DFT results

Formula & Space group & Case & Functional & Result \\
\hline
hexagonal ZrSiC$_2$ & #186 & ε_[0001] = -2.25%, uniaxial & MACE-MPA-0 (machine-learned potential) & strain energy 4.351 meV atom⁻¹; tension-positive uniaxial stress -4.676 GPa \\
orthorhombic MgZnF$_4$ & #65 & shear strain of +1.5% between the [010] and [001] directions & DFT-PBE & strain energy 0.341 meV atom⁻¹; shear component of the stress tensor 0.623 GPa \\
Hf6CN5 & C2/m & +0.8% uniaxial strain along [100] & PET-OMAD-S (machine-learned potential) & strain energy 1.106 meV atom⁻¹; tension-positive uniaxial stress 3.794 GPa \\
tetragonal Fe$_2$Co$_3$Ni$_3$ & #115 & -3% (001) biaxial strain, out-of-plane dimension fixed & PET-OMat-S (machine-learned potential) & strain energy 18.52 meV atom⁻¹; average in-plane stress (σ$_{xx}$ + σ$_{yy}$)/2 (tensile > 0) -7.073 GPa \\
monoclinic In$_2$GaAlSb$_4$ & #8 & (001) in-plane biaxial strain of +3% & DFT-PBE & strain energy 12.80 meV atom⁻¹; average in-plane stress (σ$_{xx}$ + σ$_{yy}$)/2 (tensile > 0) 2.027 GPa \\
monoclinic Ge$_3$Si$_3$N$_8$ & #6 & +1.6% (001) biaxial strain, out-of-plane dimension fixed & DFT-PBE & strain energy 8.426 meV atom⁻¹; average in-plane stress (σ$_{xx}$ + σ$_{yy}$)/2 (tensile > 0) 7.261 GPa \\
cubic AsTe & #225 & (111) in-plane biaxial strain of -0.5% & DFT (LDA) & strain energy 0.140 meV atom⁻¹; average in-plane stress (σ$_{xx}$ + σ$_{yy}$)/2 (tensile > 0) -0.286 GPa \\
orthorhombic FeB (iron monoboride) & #62 & -1.5% (001) biaxial strain, out-of-plane dimension fixed & MACE-MPA-0 (machine-learned potential) & strain energy 6.845 meV atom⁻¹; average in-plane stress (σ$_{xx}$ + σ$_{yy}$)/2 (tensile > 0) -9.676 GPa \\